DFT results

Q: What does DFT (PBE) give for W in Im-3m?
A: The DOS within ~0.2 eV of EF is 0.457 states/eV per atom and the average band velocity magnitude at EF is 8.031 10⁵ m/s.

Q: What does DFT (r2SCAN) give for KAlRu2O6 in Imm2, #44 (remark: doubtful: the average over energy may be far from the value at the Fermi level itself, and can even change the other way)?
A: The DOS within ~0.2 eV of EF is 0.577 states/eV per atom.

Task: estimate the DFT (PBE) result for HfTiSi4 in F222, #22.
Answer: DOS within ~0.2 eV of EF 0.347 states/eV per atom

Task: estimate the DFT (PBEsol) result for Hg2SeTe in P4/mmm, #123.
Answer: DOS within ~0.2 eV of EF 0.541 states/eV per atom and average band velocity magnitude at EF 7.026 10⁵ m/s